Computed values

formula  symmetry  functional  remark  static dielectric constant
rhombohedral ZnBeSe₂  #160  PBEsol  doubtful: it relaxed to a cell whose proportions differ from the given one's by over 8%  9.1
AgRhS2  R-3m  PBEsol  doubtful  14.5